First-principles data

Calculations on the reaction Si-O-H* + Sn(NMe2)4 → Si-O-Sn(NMe2)3* + HNMe2 (next cycle's ligand exchange; following O-H* + SiCl4 → O-SiCl3* + HCl and then O-SiCl3* + H2O → O-SiCl2(OH)* + HCl and then O-SiCl2(OH)* + H2O → O-SiCl(OH)2* + HCl and then O-SiCl(OH)2* + H2O → O-Si(OH)3* + HCl; the grafted Si is bonded to one O of the surface) on α-cristobalite SiO2(101) with 4.9 single silanols per nm² (1.63 nm² cell) with transition-state theory on HSE06-D3(BJ)//r2SCAN+rVV10 (remark: r2SCAN+rVV10 missed its lab check on barriers) yield a log10 of the rate constant of crossing the barrier in s⁻¹ (from the adsorbed state, 100 °C) of 8.2, a log10 of the rate constant of crossing the barrier in s⁻¹ (from the adsorbed state, 200 °C) of 9.2, a log10 of the rate constant of crossing the barrier in s⁻¹ (from the adsorbed state, 300 °C) of 9.8 and a log10 of the rate constant of crossing the barrier in s⁻¹ (from the adsorbed state, 400 °C) of 10.3.